DFT-LDA run on P21/c monoclinic phase of HfO2 with Ce dopants occupying 6.25% of cation sites, fully relaxed, single Hf30Ce2O64 SQS finished: min(apc, bpc, cpc) = 5.079 Å, middle pseudocubic lattice parameter = 5.163 Å, max(apc, bpc, cpc) = 5.238 Å
ωB97X-D3(BJ) run on gaseous PCl2(OSiMe3)⁺, doublet, cation of: dichloro(trimethylsiloxy)phosphine finished: Hirshfeld spin population on the trimethylsiloxo ligand = 0.15
r2SCAN+rVV10 run on InCl3(ads) on clean Cu(111), molecular adsorption, coverage 1.14 nm⁻² (remark: at best metastable, as a reacted form is lower in r2SCAN+rVV10) finished: shortest bond length between an In atom of the adsorbate and an Cu atom of the surface = 2.63 Å, shortest bond length between an Cl atom of the adsorbate and an Cu atom of the surface = 2.52 Å, maximum adsorption-induced In–Cl bond length change = 0.205 Å
rev-vdW-DF2 run on CH* → C* + H* on Al/Co-terminated CoAl(110) finished: C-H bond length in the transition state (breaking bond) = 1.53 Å, abs(ν_imag) at the TS, rigid slab = 841 cm-1, net Bader charge on the adsorbate in the activated complex = -1.50 e, zero-point energy contribution to the forward activation barrier = -0.11 eV